Simulation summary

DFT-PBEsol predicts that the thallium lanthanum tantalum oxide TlLaTa₂O₇ (P4/mmm) has an electron band mass of 0.50 m₀.